First-principles data

hexagonal Li3P in P63/mmc, -2% biaxial strain in the (0001) plane; GW (G₀W₀@PBE); calculated E_g (direct) 2.936 eV
anti-La2O3-type Mg₃Sb₂, -1% [112̄0] uniaxial strain; HSE06@PBE; calculated E_g (direct) 1.790 eV